Computed values

r²SCAN ΔSCF run on h-boron nitride, C_N-O_N, at the measured lattice, charge 0, atom: O with 3 B at 1.45 to 1.54 Å, part of the defect (remark: such values missed their lab check) finished: O 1s core-level binding energy shift relative to substitutional O on the N site in charge state +1 = -1.43 eV, initial-state O 1s binding-energy shift with respect to the O_N defect with charge +1 = -1.38 eV, final-state contribution to the O 1s core-level shift relative to O on the N site in charge state +1 = -0.05 eV
PBEsol ΔSCF on r²SCAN geometries run on zircon-type hafnium silicate, Si_Hf-Si_Hf, charge 0, atom: O with 1 Si at 1.60 Å and 1 Hf at 2.10 Å, 2.7 Å from the defect (remark: such values missed their lab check) finished: O 1s binding energy shift with respect to the pristine bulk = -1.25 eV
HSE06 ΔSCF on r²SCAN+rVV10 geometries run on bare Cu2O (111) substrate, O atom (bonded to H and C, and to Cu of the surface; donating an H bond to O) of intact adsorbed iPrOH, surface concentration Γ = 0.81 nm⁻² (remark: not checked against measurements; another termination may be more stable; the surface is metastable, as it has a lower form; includes a rearrangement of the slab) finished: O 1s binding energy shift referenced to the O bonded to H and C in gas-phase isopropyl alcohol = 0.08 eV
HSE06 ΔSCF on r²SCAN+rVV10 geometries run on clean hexagonal La2O3(0001), O atom (bonded to C, and to La of the surface; accepting an H bond from O) of intact adsorbed hexafluoroacetylacetone (enol), surface concentration Γ = 0.83 nm⁻² (remark: its lab check passed, but had no case like this; the substrate's O line converged slowly; a little less sure, as it converged slowly) finished: ΔBE(O 1s) vs. the substrate peak = 2.80 eV
r²SCAN ΔSCF on HSE06 geometries run on (001)Ge/HfO2 structure, O atom (bonded to 3 Hf at 2.05 to 2.20 Å; 3.4 Å from the defect's centre; 1.9 Å into the amorphous HfO2 from the interface) at a Ge dangling bond (backed by three Ge) (charge -1; 0.2 Å into the Ge from the interface) in a stack (remark: atoms' shifts narrowly missed their lab check; one small model of the interface; includes a wider rearrangement of the stack) finished: change in the same atom's O 1s binding energy on introducing the defect = 0.16 eV
HSE06 ΔSCF on r²SCAN+rVV10 geometries run on bare monoclinic-phase ZrO2 (-111) substrate, O atom (bonded to C, and to Zr of the surface; one of 2 alike) of intact adsorbed CO2, surface concentration Γ = 0.75 nm⁻² (remark: not checked against measurements) finished: chemical shift ΔE_b of the oxygen 1s binding energy relative to oxygen bonded to carbon in CO2 vapour = -4.95 eV
r²SCAN ΔSCF on HSE06 geometries run on HfO2/SiO2 on Si(110), O atom (bonded to 1 Si at 1.63 Å and 1 Hf at 1.91 Å with an angle of 163°; 5.1 Å from the defect's centre; at the SiO2/HfO2 interface nearest the channel's lower face) at interstitial H (charge -1; 0.6 Å into the amorphous SiO2 from the SiO2/HfO2 interface nearest the channel's lower face) in a stack (remark: atoms' shifts narrowly missed their lab check; one small model of the interface) finished: O 1s XPS chemical shift from the mean line inside the amorphous SiO2 on the top face of the channel in the defect-free stack = -0.82 eV
PBEsol ΔSCF on HSE06 geometries run on a-HfO2 on a-In3GaZn2O8, O atom (bonded to 3 Hf at 2.00 to 2.21 Å; 0.3 Å from the defect's centre; 4.3 Å into the amorphous HfO2 from the interface) at an O vacancy (charge +2; 4.4 Å into the amorphous HfO2 from the interface) in a stack (remark: atoms' shifts narrowly missed their lab check; one small model of the interface; includes a wider rearrangement of the stack; atoms move off their sites; the defect has rebonded away from its first site) finished: O 1s core-level shift with respect to the mean binding energy in the interior of a-HfO2 without the defect = 0.42 eV, initial-state O 1s CLS vs. the mean line of the defect-free a-HfO2 interior = 0.50 eV, total minus initial-state O 1s BE shift, both measured from the mean line inside the amorphous HfO2 with the defect absent = -0.08 eV
HSE06 ΔSCF run on HfO2 on Si(001), O atom (bonded to 4 Hf at 2.04 to 2.41 Å; 2.6 Å from the defect's centre; 3.4 Å into the amorphous HfO2 from the interface) at an O vacancy (charge 0; 2.7 Å into the amorphous HfO2 from the interface) in a stack (remark: atoms' shifts narrowly missed their lab check; one small model of the interface) finished: O 1s core-level shift with respect to the mean binding energy in the interior of a-HfO2 without the defect = -0.30 eV
HSE06 ΔSCF on r²SCAN+rVV10 geometries run on hydroxylated α-Al2O3(0001) (5.1 terminal OH/nm², 5.1 bridging OH/nm²), O atom (bonded to H and C, and to Al of the surface; donating an H bond to O) of intact adsorbed EtOH, surface concentration Γ = 0.73 nm⁻² (remark: not checked against measurements; a bond of the surface opens) finished: ΔE_B O 1s relative to gas-phase EtOH O bonded to H and C = 1.22 eV
r²SCAN ΔSCF run on non-crystalline Ga-Zn oxide of metal composition Ga:Zn = 5:1, O atom (neighbours Ga at 1.78 Å (which has 4 O), Zn at 1.95 Å (5 O), Zn at 1.97 Å (4 O); 3.54 Å from the defect) at an O vacancy (charge 0; the missing O was bonded to 3 Ga and 1 Zn; nearest metals Ga at 1.6 Å, Ga at 1.8 Å, Ga at 2.1 Å, Zn at 2.7 Å and Ga at 3.5 Å) (remark: not checked against measurements; a learned potential made the glass) finished: O 1s binding energy relative to the average for oxygen in the defect-free film = -0.86 eV
LAK ΔSCF on r²SCAN geometries run on non-crystalline In-Ga oxide of metal composition In:Ga = 3:1, O atom (neighbours Ga at 1.91 Å (which has 4 O), Ga at 2.06 Å (5 O), In at 2.24 Å (6 O), In at 2.30 Å (5 O); 2.44 Å from the defect) at an O vacancy (charge 0; the missing O was bonded to 2 In and 1 Ga; nearest metals In at 1.9 Å, In at 2.1 Å, Ga at 2.1 Å, In at 3.4 Å and In at 3.5 Å) (remark: not checked against measurements; a learned potential made the glass; it may ionize in a larger cell) finished: O 1s binding energy relative to the average for oxygen in the defect-free film = 0.06 eV
r²SCAN ΔSCF on HSE06 geometries run on a-ZrO2 on a-Al2O3, O atom (bonded to 3 Zr at 2.04 to 2.23 Å; 2.0 Å from the defect's centre; 1.0 Å into the amorphous ZrO2 from the interface) at an O vacancy (charge +2; 1.8 Å into the amorphous ZrO2 from the interface) in a stack (remark: atoms' shifts narrowly missed their lab check; one small model of the interface; includes a wider rearrangement of the stack) finished: change in the same atom's O 1s binding energy on introducing the defect = 0.70 eV
r²SCAN ΔSCF run on amorphous In-Ga-Zn-O (In:Ga:Zn = 2:3:1), O atom (neighbours Ga at 2.02 Å (which has 5 O), In at 2.11 Å (4 O), In at 2.14 Å (5 O); 2.54 Å from the defect) at an O vacancy (charge 0; the missing O was bonded to 2 In and 2 Ga; nearest metals Ga at 1.6 Å, In at 2.0 Å, In at 2.2 Å, Ga at 2.2 Å and Zn at 3.5 Å) (remark: not checked against measurements; a learned potential made the glass) finished: O 1s binding energy relative to the average for oxygen in the defect-free film = -0.28 eV
HSE06 ΔSCF run on nitrogen-containing SiO2 on the (001) surface of silicon, O atom (bonded to 1 P at 1.63 Å and 1 Si at 1.63 Å with an angle of 126°; bonded to the added P; 4.4 Å into the amorphous SiO2 from the other interface) at a Si dangling bond (backed by three O) with P in place of the Si (charge 0; 5.9 Å into the amorphous SiO2 from the interface) in a stack (remark: atoms' shifts narrowly missed their lab check; one small model of the interface) finished: O 1s core-level shift with respect to the mean binding energy in the interior of a-SiO2 without the defect = -0.30 eV
LAK ΔSCF on r²SCAN geometries run on (010)-oriented monoclinic ZrO2 between two (001)-oriented TiN electrodes with O added at an areal density of 5.5 nm⁻², O atom (bonded to 2 Zr at 1.91 to 2.05 Å with an angle of 139°; 1.6 Å from the defect's centre; 2.6 Å into the monoclinic ZrO2(010) from the electrode's outer plane) at an O vacancy (4.2 Å into the monoclinic ZrO2(010) from the electrode's outer plane) in a stack (remark: atoms' shifts narrowly missed their lab check; one small model of the interface; the shift's zero is unsure by a few tenths of an eV) finished: O 1s core-level shift relative to the mean binding energy 3 to 5.5 Å from the metal in defect-free monoclinic ZrO2(010) = 0.22 eV
HSE06 ΔSCF on r²SCAN geometries run on β-gallium(III) oxide (C2/m, No. 12), S_O-Zn_Ga, charge +3, on the Ga site with 6 O at 1.94 to 2.08 Å and the O site with 4 Ga at 1.87 to 2.07 Å, atom: O with 1 S at 1.59 Å and 1 Ga at 1.93 Å, 1.6 Å from the defect (remark: such values missed their lab check) finished: O 1s binding energy shift with respect to the corresponding site in the pristine bulk = 2.98 eV, O 1s core-level binding energy shift relative to the average over O sites in the perfect crystal = 2.75 eV
r²SCAN ΔSCF run on C-type yttria, Si_Y-Va_O, charge -3, on the Y site with 6 O at 2.25 to 2.33 Å, atom: O with 1 Si at 1.77 Å and 3 Y at 2.23 to 2.35 Å, 1.8 Å from the defect (remark: such values missed their lab check) finished: O 1s binding energy shift with respect to the pristine bulk = -0.23 eV, initial-state contribution to the O 1s core-level shift relative to the perfect crystal = -0.15 eV, screening contribution to the O 1s binding-energy shift with respect to the pristine crystal = -0.08 eV
r²SCAN ΔSCF run on amorphous In-Ga-Zn oxide (In:Ga:Zn = 1:3:6), O atom (neighbours Ga at 1.94 Å (which has 4 O), Zn at 1.96 Å (4 O), Zn at 1.97 Å (4 O), Zn at 2.01 Å (3 O); 2.57 Å from the defect) at an O vacancy (charge +2; the missing O was bonded to 4 Zn; nearest metals Zn at 2.4 Å, Zn at 2.8 Å, Zn at 3.0 Å, Zn at 3.1 Å and Ga at 3.6 Å) (remark: not checked against measurements; a learned potential made the glass; includes a lasting rearrangement of the glass; without the cell's charged background, about 0.2 eV higher per unit of positive charge) finished: O 1s binding energy relative to the average for oxygen in the defect-free film = 0.80 eV
HSE06 ΔSCF run on a-SiO2 on a-InGaZnO4, O atom (bonded to 2 Si at 1.63 Å with an angle of 131°; 4.9 Å from the defect's centre; 5.5 Å into the amorphous SiO2 from the other interface) at an O vacancy (charge 0; 3.0 Å into the amorphous SiO2 from the interface) in a stack (remark: atoms' shifts narrowly missed their lab check; one small model of the interface) finished: change in the same atom's O 1s binding energy on introducing the defect = -0.04 eV
RPBE ΔSCF on r²SCAN+rVV10 geometries run on pristine Cu(111), O atom (bonded to C and Si, and to Cu of the surface; one of 2 alike) of intact adsorbed SiMe2(OMe)2, surface concentration Γ = 1.14 nm⁻² (remark: not checked against measurements; the hole is probably overscreened in this small cell) finished: core-level O 1s binding-energy shift (relative to O bonded to C and Si in gaseous SiMe2(OMe)2, after adding the adsorbate-free surface's work function) = -0.20 eV
PBEsol ΔSCF on HSE06 geometries run on a-Al2O3 on a-InGaZnO4, O atom (bonded to 3 Al at 1.75 to 1.89 Å; 2.7 Å from the defect's centre; 2.6 Å into the amorphous Al2O3 from the interface) at an O vacancy with 2 N in place of 2 O beside it (charge +2; 0.6 Å into the amorphous Al2O3 from the interface) in a stack (remark: atoms' shifts narrowly missed their lab check; one small model of the interface; includes a wider rearrangement of the stack; an unsure alignment; atoms move off their sites) finished: O 1s core-level shift with respect to the mean binding energy in the interior of a-Al2O3 without the defect = 0.80 eV, initial-state O 1s CLS vs. the mean line of the defect-free a-Al2O3 interior = 0.85 eV, total minus initial-state O 1s BE shift, both measured from the mean line inside the amorphous Al2O3 with the defect absent = -0.05 eV
LAK ΔSCF on r²SCAN geometries run on amorphous In-Ga-Zn-O (In:Ga:Zn = 5:1:6), O atom (of a hydroxyl; neighbours In at 2.26 Å (which has 6 O), In at 2.37 Å (6 O), In at 2.39 Å (5 O); H at 0.973 Å; 0.97 Å from the defect) at interstitial H (charge -1; as a hydroxyl; nearest metals Zn at 2.6 Å, In at 2.7 Å, Ga at 2.8 Å, In at 2.9 Å and In at 2.9 Å) (remark: a learned potential made the glass; it may ionize in a larger cell; metals trap two of the electrons, and in HSE06 such forms are almost never as stable as charge +1; without the cell's charged background, about 0.2 eV higher per unit of positive charge) finished: O 1s binding energy relative to the average for oxygen in the defect-free film = 0.98 eV
r²SCAN ΔSCF run on non-crystalline Ga-Zn oxide of metal composition Ga:Zn = 1:1, O atom (neighbours Ga at 1.88 Å (which has 4 O), Zn at 2.01 Å (4 O), Zn at 2.04 Å (4 O), Zn at 2.07 Å (4 O); 3.14 Å from the defect) at an O vacancy (charge +2; the missing O was bonded to 2 Ga and 1 Zn; nearest metals Ga at 3.0 Å, Zn at 3.0 Å, Ga at 3.0 Å, Ga at 3.0 Å and Ga at 3.7 Å) (remark: not checked against measurements; a learned potential made the glass; includes a lasting rearrangement of the glass; without the cell's charged background, about 0.2 eV higher per unit of positive charge) finished: O 1s binding energy relative to the average for oxygen in the defect-free film = 0.47 eV